| crystal | system | functional | remark | solution energy (taking up wurtzite AlN and giving off wurtzite GaN) [eV per Al] |
|---|---|---|---|---|
| isolated GaN(10-10) slab of 6 cation planes built from the P6_3mc wurtzite phase | 2×1 cell, bare, 1 Al_Ga per 33 Å² cell, dopants in the middle layers | one-shot HSE06 on r2SCAN+rVV10 orbitals and geometries | not checked against measurements | 0.036 |